Simulation summary

Crystal  Case  Method  Remark  ⁶⁷Zn quadrupole coupling constant (C_Q) [MHz]  Electric field gradient asymmetry parameter
reduced-density amorphous InGaZnO4 (ρ = 5.53 g cm⁻³)  Zn atom (bonded to 4 O; to 5 O without the defect; 3.98 Å from the defect) at an O vacancy holding one H (charge +1; as H on metal; the missing O was bonded to 1 Ga and 2 Zn; nearest metals Ga at 1.7 Å, Zn at 1.8 Å, Zn at 2.4 Å, Zn at 3.3 Å and Zn at 3.4 Å)  DFT (r2SCAN)  such values missed their lab check; a learned potential made the glass; the sign means little, as η is near 1  21.9  0.97